First-principles data

r2SCAN+rVV10 gives a loss peak (mostly the O-H stretch of OH bonded to Al; the lower in wavenumber of 2 such) in the infrared difference spectrum (after less before, reacting groups only, field normal to the surface, 20 cm-1 line width) of the step Al-O-H* + HfCl4 → Al-O-HfCl3* + HCl (earlier: AlMe3 monomer binds at O-H and loses Me as CH4, then H2O replaces the grafted group's Me with OH, releasing CH4 (twice)) on hydroxylated α-cristobalite SiO$_2$(101) (single silanols, 4.9 OH/nm²) (1.6 nm² surface cell) (remark: such values missed their lab check in r2SCAN+rVV10; the product may have lower forms) a harmonic normal-mode frequency of 3874 cm-1.

rev-vdW-DF2 predicts that the band of the antisymmetric C-H stretch of CH2 bonded to C and Ru (2 modes per cell) at the reacting site after the step Ru(dmbd)(CO)3 → Ru(dmbd)(CO)2* + CO (dmbd = 2,3-dimethylbutadiene) on α-Al$_2$O$_3$(0001) (hydroxylated, bridging OH: 15.3 nm⁻²) (1.4 nm² surface cell) (remark: such values missed their lab check in r2SCAN+rVV10; the product may have lower forms) has an intensity-weighted average harmonic wavenumber of 3066 cm-1.

hybrid DFT (HSE06) predicts that an O–P defect pair (O$_{\mathrm{i}}$–P$_{\mathrm{Ge}}$) in diamond-cubic germanium (at the measured lattice, charge +1, Cs symmetry, local vibrational mode: the 2nd highest of 4) has a harmonic frequency calculated in the 64-atom host supercell with one k-point of 444 cm-1.

r2SCAN+rVV10 predicts that the band of the O-H stretch of OH bonded to Hf (one mode per cell) at the reacting site before the step O-H* + MoOCl4 → O-MoOCl3* + HCl on hydroxylated monoclinic HfO2(-111), with 2.3 terminal OH and 2.3 bridging OH per nm² (1.3 nm² cell) (remark: such values missed their lab check in r2SCAN+rVV10; other bonds also changed, which the equation doesn't show) has a harmonic normal-mode frequency of 3809 cm-1, an anharmonic frequency (Morse estimate) of 3623 cm-1 and a harmonic frequency with H replaced by D of 2772 cm-1.

r2SCAN+rVV10 gives the band of the Si-N stretch of NH2 bonded to Si (mixed with the motion of the slab's own bonds; the lower in wavenumber of 2 such; one mode per cell) at the reacting site after the step Ru(dmbd)(CO)3 → Ru(dmbd)(CO)2* + CO (dmbd = 2,3-dimethylbutadiene) on β-phase Si$_3$N$_4$ (0001) surface with areal densities of 6.0 NH$_2$/nm² and 6.0 NH/nm² (1.5 nm² surface cell) (remark: such values missed their lab check in r2SCAN+rVV10; the product may have lower forms) a harmonic normal-mode frequency of 808 cm-1 and a harmonic frequency with H replaced by D of 775 cm-1.

rev-vdW-DF2 predicts that the band of the symmetric Si-Cl stretch of Cl bonded to Si (mixed with the motion of the slab's own bonds; Ge-Si stretch of Si bonded to three Cl and Ge; the lower in wavenumber of 2 such; one mode per cell) at the reacting site after the step SiHCl3(g) → SiCl3* + H* (at the two atoms of one dimer (bare Si and bare Ge)) on clean Si(001)-2×1 (2.4 nm² cell) (remark: the product may have lower forms; less sure, as it couples to atoms that were held) has a harmonic normal-mode frequency of 294 cm-1.

PBEsol at r2SCAN's lattice gives B on Ga's site next to interstitial N in wurtzite GaN [P63mc] (charge +2, Cs symmetry, local vibrational mode: the highest of 11, shared by the defect's B and N) a mode frequency (harmonic) of 1332 cm-1.